Calculated properties

Within r2SCAN+rVV10, Cs3RbPtTe(100) surface in No. 31 is found to have a specific surface energy of 0.32 J m-2.
Within r2SCAN meta-GGA, Hf2Ni(211) surface in No. 140 (no spin) is found to have a specific surface energy of 2.02 J m-2.
MgBeSi2As4(102) surface in No. 82 was studied in r2SCAN meta-GGA, where its specific surface energy equals 0.81 J m-2.
Ag2MgGeSe4(101) surface in No. 82 was studied in r2SCAN meta-GGA, where its specific surface energy equals 0.36 J m-2.
Experimentally, the (10-11) surface of SiO2 (P3121) has a surface energy of 0.41 J/m² (quartz, (10-11) face). Within r2SCAN+rVV10, the (10-11) surface of SiO2 in P3121 is found to have a specific surface energy of 1.37 J m-2.
Within r2SCAN+rVV10, Sr2Mg2CuAs3(0001) surface in No. 194 is found to have a specific surface energy of 0.82 J m-2.
Within r2SCAN meta-GGA, the (0001) surface of KSrCaNF2 in R3m (remark: may be polar) is found to have a specific surface energy of 0.58 J m-2.
MoAlSi(113) surface in No. 43 was studied in r2SCAN meta-GGA, where its specific surface energy equals 2.14 J m-2.
Within r2SCAN meta-GGA, BaTb2Ir6(0001) surface in No. 164 (another cut) is found to have a specific surface energy of 0.77 J m-2.
The (01-15) surface of Li4IrPtGa2 in R3m was studied in r2SCAN meta-GGA, where its specific surface energy equals 1.01 J m-2.
Within r2SCAN meta-GGA, BaO(210) surface in No. 216 is found to have a specific surface energy of 0.66 J m-2.
Within r2SCAN meta-GGA, the (311) surface of LuNi4Sn in F-43m (no spin) is found to have a specific surface energy of 1.76 J m-2.
The (10-14) surface of TlBa4InTa2O12 in R-3 was studied in r2SCAN meta-GGA, where its specific surface energy equals 1.13 J m-2.
Within r2SCAN meta-GGA, the (001) surface of Nb3Al2C2 in I4/mmm is found to have a specific surface energy of 1.42 J m-2.
Within r2SCAN meta-GGA, Mg3Os2O8(100) surface in No. 12 is found to have a specific surface energy of 1.16 J m-2.
Within r2SCAN+rVV10, As2S9(100) surface in No. 199 is found to have a specific surface energy of 0.15 J m-2.